Simulation summary

1. Pt₆MnLi₅ (Immm), spins alternating (001) planes: r2SCAN meta-GGA total magnetic moment per atom 0.00 Bohr magnetons per atom
2. ZnMnS₂ (P3m1), spins alternating (10-11) planes: r2SCAN meta-GGA total magnetic moment per atom 0.00 Bohr magnetons per atom
3. VLiCs₂I₆ (P3̄m1): HSE06 hybrid DFT total magnetic moment per atom 0.20 Bohr magnetons per atom
4. TiNb3Co8 (P3m1): WC total magnetic moment per atom 0.18 Bohr magnetons per atom
5. PtFeBa₂O₆ (Fm3̄m), -0.8% biaxial strain in the (110) plane: OFR2 total magnetic moment per atom 0.57 Bohr magnetons per atom
6. Ni₆PdFe₅ (Immm): WC total magnetic moment per atom 1.48 Bohr magnetons per atom
7. Al₂Co₄NiCr (R3̄m): r²SCAN+rVV10 total magnetic moment per atom 0.76 Bohr magnetons per atom
8. NiRhF6 (P312): HSE06 hybrid DFT total magnetic moment per atom 0.38 Bohr magnetons per atom
9. Li₂Ce₂O₂TeS (Imma): r²SCAN+SOC total magnetic moment per atom 0.24 Bohr magnetons per atom
10. CrTiHf₂N₄ (Imma), Imma order with 46% unlike pairs: r2SCAN meta-GGA total magnetic moment per atom 0.26 Bohr magnetons per atom
11. Ga₅Pd₄Co (P4/mmm), on the lattice of CoPd4Al5: DFT (PBEsol) total magnetic moment per atom 0.07 Bohr magnetons per atom
12. Gd₃ZnO (R3̄m): r2SCAN meta-GGA total magnetic moment per atom 0.00 Bohr magnetons per atom
13. Ni₇Rh (Fm3̄m), -2.4% biaxial strain in the (001) plane: DFT (PBEsol) total magnetic moment per atom 0.63 Bohr magnetons per atom
14. NiFe₇ (Fm3̄m): r²SCAN+rVV10 (remark: not the ground state) total magnetic moment per atom 2.54 Bohr magnetons per atom
15. MnMg₇O₈ (P4/mmm), -0.5% uniaxial strain along [110]: DFT (PBEsol) total magnetic moment per atom 0.31 Bohr magnetons per atom
16. Ni₉CoPt₂ (P4/mmm): r2SCAN meta-GGA total magnetic moment per atom 0.79 Bohr magnetons per atom
17. Ni₅Co₇ (Pmm2), +3% uniaxial strain along [001]: DFT (PBEsol) total magnetic moment per atom 1.21 Bohr magnetons per atom
18. Ni₂CoV₂Si₄ (P3m1): r2SCAN meta-GGA total magnetic moment per atom 0.17 Bohr magnetons per atom
19. Rh₂MnS₄ (Fd3̄m): DD-r²SCANH total magnetic moment per atom 0.00 Bohr magnetons per atom
20. CuCoRuTi₃ (I4/mmm), -0.75% biaxial strain in the (001) plane: DFT (PBEsol) total magnetic moment per atom 0.08 Bohr magnetons per atom
21. Ni₄PtFe (C2/m): DFT (PBEsol) total magnetic moment per atom 0.94 Bohr magnetons per atom
22. NiCo₂Ir₁₂ (I4/m), +1.6% biaxial strain in the (001) plane: DFT (PBEsol) total magnetic moment per atom 0.22 Bohr magnetons per atom
23. Pd₆Pt₂Fe (C2/m): r2SCAN meta-GGA total magnetic moment per atom 0.64 Bohr magnetons per atom
24. Al₃RuCo₄ (P4mm): DFT (PBEsol) total magnetic moment per atom 0.58 Bohr magnetons per atom
25. Fe₂S₃ (P2₁/m): DFT (PBEsol) total magnetic moment per atom 0.04 Bohr magnetons per atom
26. Sn₂Co₄Fe₃ (P3̄m1): HSE06 hybrid DFT total magnetic moment per atom 1.80 Bohr magnetons per atom
27. ordered Fe₂Ga₀.₅Al₂.₅ (P4/mmm), spins alternating (110) planes: TASK total magnetic moment per atom 0.00 Bohr magnetons per atom
28. Fe₅Pt₄Mn (P4/m): DFT-LDA total magnetic moment per atom 1.78 Bohr magnetons per atom
29. InMo₃O₉ (P6mm): r2SCAN meta-GGA total magnetic moment per atom 0.08 Bohr magnetons per atom
30. Ga₄Fe₃Mn (P4/mmm), on the lattice of MnFe3Al4: HSE06 hybrid DFT total magnetic moment per atom 1.39 Bohr magnetons per atom
31. GaFe₆Ge (P6̄m2): EV93 total magnetic moment per atom 1.70 Bohr magnetons per atom
32. Co5PdAl6 (Cmmm), +1% uniaxial strain along [010]: r2SCAN meta-GGA total magnetic moment per atom 0.20 Bohr magnetons per atom